Simulation summary

## HfN<sub>3</sub>TiZr (C2), boron incorporated on the nitrogen sublattice (B<sub>N</sub>) (site 2 of 3), sublattice concentration 1/15
r2SCAN results
DOS within ~0.4 eV of E<sub>F</sub>: 0.358 states/eV per atom

## HfNbSi2O8 (I-4m2)
PBE results
remark: doubtful: the average over energy may be far from the value at the Fermi level itself, and can even change the other way
DOS within ~0.4 eV of E<sub>F</sub>: 0.235 states/eV per atom

## EuGe2-type calcium disilicide (P-3m1), aluminum incorporated on the silicon sublattice (Al<sub>Si</sub>), sublattice concentration 1/18
PBE results
DOS within ~0.4 eV of E<sub>F</sub>: 0.202 states/eV per atom

## AsInNi<sub>6</sub> (P4/mmm), neutral indium antisite on the arsenic site (In<sub>As</sub>), periodic cell with 32 atoms
WC results
DOS within ~0.4 eV of E<sub>F</sub>: 0.814 states/eV per atom
maximum site-projected spin moment: 0.002 Bohr magnetons

## C<sub>2</sub>ScTi (R-3m)
PW91+SOC results
DOS within ~0.4 eV of E<sub>F</sub>: 0.424 states/eV per atom

## Pt<sub>2</sub>S<sub>2</sub>SeTe (Pm), iodine incorporated on the selenium sublattice (I<sub>Se</sub>), sublattice concentration 1/4
vdW-DF-C09 results
DOS within ~0.4 eV of E<sub>F</sub>: 0.321 states/eV per atom

## aluminium diboride (AlB<sub>2</sub>) (P6/mmm), iron incorporated on the aluminum sublattice (Fe<sub>Al</sub>), sublattice concentration 1/8
PBE results
DOS within ~0.4 eV of E<sub>F</sub>: 0.180 states/eV per atom

## TaNbC2 (R-3m)
r2SCAN results
DOS within ~0.4 eV of E<sub>F</sub>: 0.328 states/eV per atom

## CsCl-type MgPd (Pm-3m), neutral magnesium antisite on the palladium site (Mg<sub>Pd</sub>), periodic cell with 32 atoms
r2SCAN results
DOS within ~0.4 eV of E<sub>F</sub>: 0.349 states/eV per atom

## Al<sub>12</sub>MoTaWZr (Pmm2)
PBE results
DOS within ~0.4 eV of E<sub>F</sub>: 0.313 states/eV per atom

## O<sub>6</sub>ReW (Fm-3m), vanadium incorporated on the tungsten sublattice, sublattice concentration 1/4
r2SCAN results
remark: doubtful
DOS within ~0.4 eV of E<sub>F</sub>: 0.143 states/eV per atom

## C<sub>2</sub>NbSi (P3m1)
r2SCAN results
DOS within ~0.4 eV of E<sub>F</sub>: 0.253 states/eV per atom

## GeSiTi (Fdd2)
r2SCAN results
DOS within ~0.4 eV of E<sub>F</sub>: 0.334 states/eV per atom

## Ge2Ti2Te5 (P-3m1), Al substituting for Ge, 25% Al
MS2 results
remark: doubtful
DOS within ~0.4 eV of E<sub>F</sub>: 0.665 states/eV per atom

## Pt2Mo-type Ni<sub>2</sub>V (Immm), (100) biaxial strain, ε<sub>∥</sub> = -0.5%
LDA results
DOS within ~0.4 eV of E<sub>F</sub>: 0.859 states/eV per atom

## Pd2Ni2SiGe3 (Pm), Al substituting for Si, 1 in 4
optB88-vdW results
DOS within ~0.4 eV of E<sub>F</sub>: 0.327 states/eV per atom

## C<sub>3</sub>Ge<sub>4</sub>Si<sub>3</sub> (Cm), antimony incorporated on the germanium sublattice (Sb<sub>Ge</sub>) (site 3 of 4), sublattice concentration 1/12
GFN1-xTB (tight binding) results
DOS within ~0.4 eV of E<sub>F</sub>: 0.171 states/eV per atom

## titanium mononitride (TiN) (I4/mmm), sulfur incorporated on the nitrogen sublattice (S<sub>N</sub>), biaxial ε<sub>∥</sub> = +0.75% on (001), doping level 1/16
LDA results
DOS within ~0.4 eV of E<sub>F</sub>: 0.404 states/eV per atom

## aluminium (Al) (I4/mmm)
PBE results
DOS within ~0.4 eV of E<sub>F</sub>: 0.396 states/eV per atom

## NbS<sub>4</sub>W (P-6m2), chlorine incorporated on the sulfur sublattice (Cl<sub>S</sub>) (next to 3 W), sublattice concentration 1/16
PBE+D3(BJ) results
DOS within ~0.4 eV of E<sub>F</sub>: 0.380 states/eV per atom

## CoLaSi (P4/nmm), neutral hydrogen interstitial (H<sub>i</sub>), periodic cell with 24 atoms
PBE results
DOS within ~0.4 eV of E<sub>F</sub>: 0.678 states/eV per atom
spin polarization around the Fermi energy: 11.54 %
maximum site-projected spin moment: 0.324 Bohr magnetons

## CoNi<sub>4</sub>Si<sub>10</sub> (Immm)
PBE results
DOS within ~0.4 eV of E<sub>F</sub>: 0.229 states/eV per atom

## Sr2CuO3 (Immm), neutral Sr-on-Cu antisite, 30-atom cell
PBE results
remark: doubtful: the average over energy may be far from the value at the Fermi level itself, and can even change the other way
DOS within ~0.4 eV of E<sub>F</sub>: 0.154 states/eV per atom

## B<sub>2</sub>TaZr (R-3m), chlorine incorporated on the boron sublattice (Cl<sub>B</sub>), 25% Cl-doped
optB88-vdW results
DOS within ~0.4 eV of E<sub>F</sub>: 0.488 states/eV per atom